HgZn5S3Se3 (space group Pmm2, No. 25)
functional: r²SCAN
a-axis length: 3.948 Å
unit-cell parameter b: 3.964 Å
c: 16.95 Å